Calculated properties

Within r2SCAN+rVV10, initially clean Ge(100)-p(2×2) with buckled dimers after adsorption of 6.3 HF molecules per nm² (1.28 nm² surface cell) (remark: a rebuilt layer, which a real surface needn't reach; from a provisional projection) is found to have a mean F-Ge ICOHP (added F bonded to 1 Ge) of -6.56 eV and a mean F-Ge bond order ICOBI (added F bonded to 1 Ge) of 0.63.